Within MS-PBEl, CS2 (Pna21) (at 1.5 GPa) (remark: doubtful: it includes the strain energy of another functional's geometry) is found to have an enthalpy difference with respect to the Pnma structure of 1.37 meV atom⁻¹.